Calculated properties

* hydroxylated monoclinic HfO2(001), with 7.6 bridging OH per nm², surface Hf atom (bonded to 6 O, and to Cl of the adsorbate; 1.2 Å below the adsorbate-free surface's top heavy atom) beside intact adsorbed Cl2, coverage 0.95 per nm²: r2SCAN ΔSCF on r2SCAN+rVV10 geometries (remark: its lab check passed, but had no case like this; less sure for a transition metal in a compound) Hf 4f7/2 chemical shift referenced to the substrate's own Hf 4f7/2 line 0.06 eV, Hf 4f7/2 core-level shift excluding final-state screening, relative to the same line of the substrate -0.08 eV, final-state contribution to the Hf 4f7/2 core-level shift relative to the substrate peak 0.14 eV